First-principles data

Q: What does RPBE//rev-vdW-DF2 give for Ti(N(CH$_{3}$)$_{2}$)Cl$_{2}$(ads) on TiN(100) (N/Ti termination) (remark: the same calculation in rev-vdW-DF2 missed its lab check)?
A: The energy of formation from Ti(s), CH$_{4}$(g), NH$_{3}$(g), HCl(g) and H$_{2}$(g) is -1.28 eV.

Q: What does r2SCAN+rVV10//rev-vdW-DF2 give for SiH$_{3}$ adsorbed on Mo(110) with an Cl precoverage of 5.3 nm⁻² (1.12 nm² surface supercell) (remark: the same calculation in rev-vdW-DF2 missed its lab check on clean surfaces; the layer rearranges into a higher form than its reference, and a lower one may exist)?
A: The E$_{form}$ using SiH$_{4}$ gas and H$_{2}$ gas as references is -1.85 eV and the ΔE$_{ads}$ relative to the clean surface (positive = weaker adsorption) is 0.51 eV.